First-principles data

r²SCAN+D3(BJ)-ATM predicts that a neutral vacancy on the Ca sublattice in cubic intermetallic CaRhCu4 in F-43m, no. 216 (24-atom host supercell) has a DOS within ~0.4 eV of EF of 0.403 states/eV per atom.
HSE06 gives a substitutional Ca impurity at the Ir site in trigonal IrGe4 (iridium germanide) in P3_121, no. 152 (sublattice concentration 1/6) a DOS within ~0.4 eV of EF of 0.237 states/eV per atom.
HSE06 predicts that tetragonal Mg2NdSi2 (magnesium neodymium silicide) in P4/mmm, no. 123 has a DOS within ~0.4 eV of EF of 0.283 states/eV per atom, a spin polarization near EF of 6.47 % and a largest atomic spin magnetic moment of 3.045 Bohr magnetons.
TM gives inverse perovskite Sc3InN a DOS within ~0.4 eV of EF of 0.471 states/eV per atom.
r²SCAN+SOC gives Sc substituting for Au in Nb3Au in Pm-3n (1 in 8) a DOS within ~0.4 eV of EF of 1.094 states/eV per atom.
LDA gives a neutral vacancy on the Sc sublattice (next to 2 Ir) in orthorhombic intermetallic Sc2IrPtIn4 in Amm2, no. 38 (24-atom host supercell) a DOS within ~0.4 eV of EF of 0.515 states/eV per atom.
PBEsol gives trigonal intermetallic IrAgCu2Al4 in P3m1, no. 156 a DOS within ~0.4 eV of EF of 0.241 states/eV per atom.
PBEsol predicts that Pt substituting for Pd in Ca2PdCuP2 in P-6m2 (1 in 4) (remark: doubtful) has a DOS within ~0.4 eV of EF of 0.280 states/eV per atom.
optB86b-vdW gives cubic intermetallic CaPd7 in Fm-3m, no. 225 a DOS within ~0.4 eV of EF of 1.181 states/eV per atom.
r2SCAN gives Si substituting for Al (next to 9 Al and 3 Mo) in MoAl5 in R-3c (1 in 40) a DOS within ~0.4 eV of EF of 0.268 states/eV per atom.
HSE06 gives hexagonal Ti2ZnN (titanium zinc nitride) in P6_3/mmc, no. 194 a DOS within ~0.4 eV of EF of 0.344 states/eV per atom.
r²SCAN+D3(BJ) gives a substitutional Cl impurity at the Se site (site 2 of 8) in trigonal Pt5Se8Te2 in P3m1, no. 156 (sublattice concentration 1/32) a DOS within ~0.4 eV of EF of 0.313 states/eV per atom.
r2SCAN gives a substitutional Pb impurity at the Mg site in tetragonal intermetallic MgTi2Sn in P4/mmm, no. 123 (sublattice concentration 1/8) a DOS within ~0.4 eV of EF of 0.870 states/eV per atom.
r2SCAN gives ScMo2Al2In2 in Imm2 a DOS within ~0.4 eV of EF of 0.497 states/eV per atom, a Voigt–Reuss–Hill shear modulus of 72.74 GPa, a Hill-averaged Young's modulus of 184.4 GPa, an energy relative to the composition-weighted average of ScMo2Al4 and ScMo2In4 in their I4/mmm forms of 42.15 meV atom⁻¹, a Hill-averaged Poisson ratio of 0.268 and a longitudinal wave speed cL in a polycrystal of 5.827 km/s.
PBEsol gives monoclinic Co2Fe2PdPtNi2 in P2/m, no. 10 a DOS within ~0.4 eV of EF of 0.931 states/eV per atom, a spin polarization near EF of -59.45 %, a largest atomic spin magnetic moment of 2.818 Bohr magnetons and an energy relative to the composition-weighted average of CoFePdNi and CoFePtNi in their P2/m forms of -1.204 meV atom⁻¹.
PBEsol predicts that a neutral Zn interstitial in monoclinic intermetallic La6PtZn5 in C2/m, no. 12 (36-atom host supercell) has a DOS within ~0.4 eV of EF of 0.843 states/eV per atom.
HSE06 gives rock-salt HfN in Fm-3m a DOS within ~0.4 eV of EF of 0.244 states/eV per atom.
PBEsol gives Y6Ag4AlGa in I4/mmm a DOS within ~0.4 eV of EF of 0.763 states/eV per atom, a Voigt–Reuss–Hill shear modulus of 33.66 GPa, a Hill-averaged Young's modulus of 87.62 GPa, a frequency of the highest optical mode at Γ in the computed cell of 257.9 cm-1, an energy relative to the composition-weighted average of Y3Ag2Al and Y3Ag2Ga in their P4/mmm forms of 3.077 meV atom⁻¹ and a Hill-averaged Poisson ratio of 0.302.
r2SCAN gives a substitutional Ge impurity at the Ga site in V2GaC MAX phase (sublattice concentration 1/8) a DOS within ~0.4 eV of EF of 0.568 states/eV per atom.
r²SCAN+rVV10 predicts that a neutral interstitial B atom in tetragonal intermetallic Sc2CrPt9 in P4/mmm, no. 123 (24-atom host supercell) has a DOS within ~0.4 eV of EF of 0.657 states/eV per atom, a spin polarization near EF of 33.01 %, a net spin magnetic moment per cell of 6.249 Bohr magnetons and a largest atomic spin magnetic moment of 3.451 Bohr magnetons.
r²SCAN+SOC predicts that monoclinic intermetallic Ba2ZnAl2 in C2/m, no. 12 has a DOS within ~0.4 eV of EF of 0.706 states/eV per atom.
vdW-DF3-opt1 predicts that rhombohedral intermetallic Sc4Zn3Al in R-3m, no. 166 has a DOS within ~0.4 eV of EF of 0.773 states/eV per atom.
mBEEF gives cubic niobium-three-tin a DOS within ~0.4 eV of EF of 1.121 states/eV per atom.
PBEsol gives a neutral vacancy on the Mg sublattice in tetragonal Ba2SrMgO (barium strontium magnesium oxide) in P4/mmm, no. 123 (30-atom host supercell) a DOS within ~0.4 eV of EF of 0.815 states/eV per atom.
N12 predicts that a neutral vacancy on the O sublattice (next to 2 Ta) in tetragonal Sr2TaO4 (strontium tantalum oxide) in I4/mmm, no. 139 (35-atom host supercell) has a DOS within ~0.4 eV of EF of 0.270 states/eV per atom.
rev-vdW-DF2 gives a neutral vacancy on the In sublattice (next to 1 N) in monoclinic In3Ga3N4As2 in Cm, no. 8 (36-atom host supercell) a DOS within ~0.4 eV of EF of 0.124 states/eV per atom.
optB88-vdW predicts that TiSnS3Se in Imm2 has a DOS within ~0.4 eV of EF of 0.232 states/eV per atom.
r2SCAN predicts that trigonal intermetallic FeCo3Ni8 in P-31m, no. 162 has a DOS within ~0.4 eV of EF of 0.935 states/eV per atom, a spin polarization near EF of -67.89 % and a largest atomic spin magnetic moment of 3.102 Bohr magnetons.
r2SCAN gives a substitutional Al impurity at the Ge site (6-fold site) in trigonal V10Ge7 (vanadium germanide) in P-31m, no. 162 (doped with 7.14% aluminum) a DOS within ~0.4 eV of EF of 0.714 states/eV per atom.
PBEsol gives a neutral Al-on-Mo antisite in tetragonal intermetallic Ti4MoAl3 in P4/mmm, no. 123 (32-atom host supercell) a DOS within ~0.4 eV of EF of 0.821 states/eV per atom.
HSE06 gives Ir substituting for Ti in L12 TiAl3 in Pm-3m (25% Ir) a DOS within ~0.4 eV of EF of 0.309 states/eV per atom.
r²SCAN+SOC gives alpha-Ta2C in P-3m1 a DOS within ~0.4 eV of EF of 0.217 states/eV per atom.